First-principles data

## AgAuIn4 [I422]
HSE06 hybrid DFT results
calculated band gap: 0.0 eV

## Zn3As2O8 [P-1]
SCAN+rVV10 results
mean electron effective mass: 0.32 electron masses